| Formula | Symmetry | System | Functional | Remark | Result |
|---|---|---|---|---|---|
| LiMn3S4F2 | P-3m1, trigonal | tin on the manganese site (SnMn) (next to 3 F and 3 S), 1 in 9 | HSE06 hybrid DFT | - | average DOS within approximately ±0.4 eV of the Fermi level 0.129 states/eV per atom; spin polarization near the Fermi level 99.97 %; net spin magnetization integrated over the cell 33 Bohr magnetons; maximum spin magnetic moment on a single atom 4.464 Bohr magnetons |
| Y2Fe2CSn2 | C2/m, monoclinic | (0 1 0) surface, 8.1 Å film | r2SCAN meta-GGA | doubtful | E_vac − E_F 4.1 eV |
| Rb2NbO3F | I4mm | - | r2SCAN+D3(BJ) | - | average volume per atom 16 Å3/atom |
| rock-salt InAs | Fm-3m, cubic | antimony on the indium site (SbIn), 1 in 27 | PET-OMat-S (machine-learned potential) | - | ΔE_sub 0.1 eV |
| VTeSe4 | C2/m, monoclinic | 2D slab, 4 layers | HSE06+D3(BJ) | - | magnetic moment per atom 0.2 μB per atom |
| BiSeCl | Pnma, orthorhombic | - | vdW-DF-C09 | - | average electron effective mass 0.33 m0 |
| CrRh2 | I4/mmm, tetragonal | (1 0 1) surface, 12.9 Å film | r2SCAN meta-GGA | - | surface energy 2.6 J/m² |
| V2Ir3Al | P4/mmm, tetragonal | tin on the aluminum site (Sn_Al), 1 in 4 | HSE06 hybrid DFT | - | ΔE_sub 2.6 eV |
| Ba2HgSb2 | Cmc21, orthorhombic | (1 0 0) surface, 7.3 Å film | HSE06 hybrid DFT | - | calculated energy gap 1.1 eV |
| zinc-blende CdS | - | silicon on the cadmium site (SiCd), 1 in 16 | PET-OMat-S+D3(BJ) (machine-learned potential) | - | ΔE_sub 2.1 eV |
| SiGe | P-6m2, hexagonal | (0001) surface, 19.3 Å film, hydrogen-capped | DFT (PBEsol) | - | calculated minimum direct energy gap 0.561 eV |
| Mg4Y5Ag | P4/mmm, tetragonal | - | r2SCAN meta-GGA | - | lattice parameter a 3.771 angstrom; c lattice constant 18.87 angstrom |